Simulation summary

dissociation of adsorbed CHCHNH<sub>2</sub> into CHCHNH* and H* on Al-terminated Ni<sub>2</sub>Al<sub>3</sub>(10-11) by rev-vdW-DF2 (remark: this method missed its lab check) → reaction barrier measured from the adsorbed reactant 0.94 eV
amorphous 1:3:6 indium-gallium-zinc oxide, Zn atom (neighbours O at 1.88, 1.97 and 2.10 Å; H at 1.64 Å; nearest metal Zn at 2.64 Å; 1.61 Å from the defect) at an O vacancy holding one H (charge +1; as H on metal; the missing O was bonded to 1 Ga and 3 Zn; nearest metals Zn at 1.6 Å, Ga at 2.3 Å, Zn at 2.5 Å, Ga at 3.0 Å and Zn at 3.2 Å) by LAK ΔSCF on r²SCAN geometries (remark: not checked against measurements; a learned potential made the glass; without the cell's charged background, about 0.2 eV higher per unit of positive charge) → XPS chemical shift ΔE<sub>b</sub> of the Zn 2p level relative to its mean in the defect-free film 0.24 eV
β-Si<sub>3</sub>N<sub>4</sub>(0001) with NH<sub>2</sub> and NH coverages of 6.0 and 6.0 nm⁻², band of the antisymmetric N-H stretch of weakly hydrogen-bonded NH2 bonded to Si (one mode per cell) at the reacting site after the step N-H* + Hf(NMe2)4 → N-Hf(NMe2)3* + HNMe2, 1.5 nm² cell by rev-vdW-DF2 (remark: such values missed their lab check in r2SCAN+rVV10; the product may have lower forms) → harmonic vibrational wavenumber ν̃ 3490 1/cm
Zn-Ge co-doped wurtzite AlN with 4.17% Zn and 4.17% Ge on the cation sites, stress-free, one quasi-random Al44Zn2Ge2N48 cell, uniform polarization reversal through the layered hexagonal structure by LDA (remark: not checked against measurements) → activation barrier for ferroelectric switching 222.3 meV per formula unit, energy of the switched state relative to the initial state, with the dopant sites unchanged 1.8 meV per formula unit, spontaneous polarization P<sub>s</sub> (half the switched charge along c) 136.6 μC cm⁻²
adsorbate-free β-phase Mo<sub>2</sub>N(001), ordered monolayer of the carboxylic acid C5H10O2 (R-COOH → RCOO* + ½ H2, R = butyl), 5.54 molecules per nm², 1 per cell by optB88-vdW on rev-vdW-DF2 geometries (remark: not checked against measurements; r2SCAN+rVV10's magnetism here may be an artefact; noisy by about 0.05 eV) → work function of the bare surface 4.15 eV
the reaction RuF4* → RuF3* + F* on Al-terminated RuAl(100) precovered with 7.4 C per nm², 1.07 nm² cell by rev-vdW-DF2 (remark: the layer has a lower arrangement that the search missed; the surface itself rearranges; counts from the reactant's rearranged layer; the search may have missed a lower arrangement of the layer; further bonds break past the saddle) → ZPE difference between transition state and initial state -0.03 eV
In-Ga-O in the amorphous phase (In:Ga at. ratio 2:1), O atom (of those within 4 Å) whose 1s level changes most at an O vacancy holding one H (charge +1) by LAK ΔSCF on r²SCAN geometries (remark: not checked against measurements; a learned potential made the glass; some sites aren't minima in HSE06; some sites include a lasting rearrangement of the glass) → O 1s binding energy shift scatter (1σ, 24 sites) 0.38 eV
hydroxylated α-cristobalite SiO<sub>2</sub>(101) (single silanols, 4.9 OH/nm²), Al atom (in C3H11AlNO3; bonded to H, O and N, and to O of the surface) of the adsorbed product of the step O-AlH2(NMe3)* + O3 → O-AlH(NMe3)(OOOH)* (earlier: AlH3(NMe3) binds at O-H and loses H as H2), coverage 0.61 per nm² by HSE06 ΔSCF on r²SCAN+rVV10 geometries (remark: its lab check passed, but had no case like this; its calibration, in a metal, may not carry over; the product may have lower forms) → BE(Al 2p3/2) relative to E<sub>vac</sub> of the surface prior to adsorption (single-line experimental calibration) 79.98 eV
zinc-blende GaAs [F-43m], interstitial W, charge +3, spin 3/2, about Td symmetry, nucleus: Ga with 4 As at 2.44 to 2.47 Å, 6.23 Å from the atom with the most spin, mean of 12 alike by HSE06 → local spin population from Voronoi analysis 0.001 electrons, p-orbital spin population in the atom's PAW sphere 0.001 electrons
transition state for diffusion of B into the N-terminated ε-TaN(10-11) surface, 1.2 B atoms/nm², between its most stable site on the surface and that up to 2.15 Å deep by rev-vdW-DF2 (remark: the saddle leads to a state with a displaced host atom) → frozen-host vibration frequency of the boron atom for the softer of its two modes transverse to the path 417 1/cm, B vib. freq. (fixed host, higher of 2 modes ⊥ to path) 813 1/cm
In-Zn-O in the amorphous phase (In:Zn at. ratio 1:2), Zn atom (bonded to 4 O; to 5 O without the defect; 3.26 Å from the defect) at interstitial H (charge +1; as a hydroxyl; nearest metals Zn at 2.3 Å, Zn at 2.5 Å, Zn at 2.5 Å, In at 2.6 Å and Zn at 2.7 Å) by LAK on r²SCAN geometries (remark: such values missed their lab check; a learned potential made the glass) → QCC C_Q for Zn-67 22.7 MHz
HfSiO4 [I41/amd], vanadium (V, which isn't a vacancy) on Hf's site, charge 0, spin 1/2, about D2d symmetry, nucleus: O with 1 Si at 1.63 Å, 1 V at 2.05 Å and 1 Hf at 2.27 Å, 2.05 Å from the atom with the most spin, mean of 4 alike by PBEsol on HSE06 geometries (remark: the sign means little, as η is near 1) → ¹⁷O C<sub>Q</sub> -3.92 MHz
wurtzite aluminum nitride, N-site O (O<sub>N</sub>), net spin 0 μB at charge +1 and 1 μB at charge 0 by HSE06 (remark: one charge is never the lowest (negative U); from an extrapolated curve; such barriers missed their lab check, and real ones can be far lower) → classical e⁻ capture barrier (CCD curve crossing, q<sub>initial</sub> = +1) 0.18 eV, ΔE<sub>b</sub> for e⁻ capture (Marcus), initial charge state +1 0.21 eV
ordered Hf<sub>0.5</sub>Zr<sub>0.5</sub>O<sub>2</sub> [Pc], complex formed by Hf-site Al and Hf-site Ta (Al<sub>Hf</sub>–Ta<sub>Hf</sub>), polar orthorhombic phase, Hf and Zr in alternate (001) planes, charge -1, spin 1/2, about C1 symmetry, nucleus: Al with 6 O at 1.89 to 2.12 Å, part of the defect, 3.75 Å from the atom with the most spin by HSE06 (remark: the isotropic part lacks core polarization) → principal ²⁷Al hyperfine coupling of smallest magnitude -0.18 MHz, intermediate-magnitude principal value of the ²⁷Al hyperfine tensor -0.24 MHz, largest-magnitude principal component of A(²⁷Al) 0.90 MHz
amorphous Al2O3 between W(110) electrodes with 6.2 more O per nm², Al atom (bonded to 6 O at 1.76 to 2.17 Å; bonded to the added O; 3.6 Å into the amorphous Al2O3 from the electrode's outer plane) at interstitial O (1.4 Å outside the electrode's outer plane) in a stack by LAK ΔSCF on r²SCAN geometries (remark: atoms' shifts narrowly missed their lab check; one small model of the interface; the stack has a lower, rebuilt form; the frozen core made Al's shifts 12% off in test molecules) → change in the same atom's Al 2p binding energy on introducing the defect -0.15 eV
tetragonal TiTaN<sub>2</sub> [I4<sub>1</sub>/amd], H trapped at a vacancy of Ta, H next to 1 N, one Ti atom moved from its own site to a site of Ta by r2SCAN (remark: the real crystal is probably full of vacancies, unlike this ideal one; rough, from a coarse k-mesh) → relaxation volume -2.4 Å3